According to r²SCAN+D3(BJ), AuAlI4 [I-4, tetragonal] has a theoretical bandgap energy of 2.8 eV.